According to PBEsol, ordered Ta3.5Nb0.5CN (Pm, monoclinic) (-3.6% (010) biaxial strain) has an average volume per atom of 12.8 A^3/atom.
At the PBE level, the vanadium osmium germanide V6OsGe (Pm-3, cubic) shows an average volume per atom of 13.6 A^3/atom.